According to HISS, tetragonal yttrium dicarbide (#139) (strained +5.4% in shear between [100] and [001]) has a calculated band gap Eg of 0.00 eV. Measurements on unstrained YC2 (CaC2 type (C11a), body-centred tetragonal, I4/mmm) find a band gap of 0 eV (a metal, no gap).

At the DFT (PBEsol) level, a sheet of C3NH5Br (remark: doubtful: two programs disagree under PBEsol) shows a me* of 6.73 mₑ.

According to AM05, MgTaRu2 (#225) (remark: doubtful: it includes the strain energy of another functional's geometry) has a heat of formation of -0.26 eV/atom.

According to HSE06+D3, C8H8N4O2 (#14) (at 2 gigapascals) has a calculated band gap Eg of 5.56 eV.

At the DFT-LDA level, Ba2IrO4 (#139) shows a heat of formation of -2.32 eV/atom.

According to revTPSS, Mo2CuCo5 (#38) (remark: doubtful: it includes the strain energy of another functional's geometry) has a heat of formation of 0.05 eV/atom.

At the HSE06 hybrid DFT level, CrB3 (R-3m) shows a density of states within about 0.2 eV of the Fermi energy of 0.048 states/eV per atom.

At the DFT (PBEsol) level, Fe5Ir (Amm2) (+0.75% shear strain between [100] and [001]) (remark: doubtful) shows a density of states within about 0.2 eV of the Fermi energy of 1.095 states/eV per atom, a spin polarisation near the Fermi level of 0.40 %, a largest on-site spin moment of 1.224 Bohr magnetons, an E_strained − E_unstrained of 0.315 meV atom⁻¹ and a shear stress τ of 1.248 GPa.

According to HSE12, Ge4SeTe3 (Cm) has a calculated smallest valence-to-conduction band gap at the same k-point of 1.123 eV.

At the DFT (PBEsol) level, YCr2AlO6 (#146) shows a calculated band gap Eg of 1.33 eV.

At the DFT (PBEsol) level, Ni3Cd (I4/mmm) (on the lattice of Ni3Zn) shows a magnetization M of 0.20 μB per atom.

According to OFR2, C4H10N4O2 (#14) (remark: doubtful: it includes the strain energy of another functional's geometry) has a heat of formation of -0.23 eV/atom.

At the HISS level, InCrGaF6 (C2) (remark: without LO-TO splitting) shows a highest optical phonon frequency at Γ of 538 cm⁻¹.

At the DFT (PBEsol) level, CrPt2 (#8) (remark: doubtful) shows a heat of formation of -0.08 eV/atom.

At the r2SCAN meta-GGA level, Y5Nb2O12 (#12) (-2% isotropic strain within the (001) plane) shows a maximum distance from Y to its first-shell neighbors of 2.471 Å and a (001) out-of-plane strain of 1.705 %.

At the MACE-MPA-0 (machine-learned potential) level, Au6Ni5 (#71) shows an average volume per atom of 15.3 Å3/atom.

At the r2SCAN meta-GGA level, PuIn2 (Cmmm) (+0.75% biaxial strain in the (100) plane) (remark: not the ground state; doubtful: it relaxed to a cell whose proportions differ from the given one's by over 8%) shows a magnetization M of 0.00 μB per atom.

At the DFT-LDA level, Mn2CuGa (#123) shows an average volume per atom of 11.7 Å3/atom.

At the DFT (PBEsol) level, MgCdZn4Se6 (#156) shows a heat of formation of -0.72 eV/atom.

According to MACE-MPA-0+D3(BJ) (machine-learned potential), CsRbO8BrCl (#160) has a Voigt–Reuss–Hill shear modulus of 3.86 GPa, a polycrystalline Young's modulus (Hill) of 10.69 GPa, an elastic stiffness c11 of 20.00 GPa, an elastic stiffness c12 of 10.13 GPa, an elastic stiffness c13 of 15.13 GPa and an elastic stiffness c33 of 21.19 GPa.

According to r2SCAN meta-GGA, Sc5Zn4Al (#123) has a heat of formation of -0.44 eV/atom.

At the vdW-DF-cx level, In6PBi2Sb3 (Cm) shows an average volume per atom of 34.9 Å3/atom.

At the HSE06 hybrid DFT level, MnCu4S5 (I-4) (+1% biaxial strain in the (001) plane) shows a density of states within about 0.2 eV of the Fermi energy of 0.259 states/eV per atom, a spin polarisation near the Fermi level of 97.98 % and a largest on-site spin moment of 3.299 Bohr magnetons.

According to SevenNet-0 (machine-learned potential), Rb2Li2SeTe (#99) (remark: without LO-TO splitting) has a highest optical phonon frequency at Γ of 281 cm⁻¹.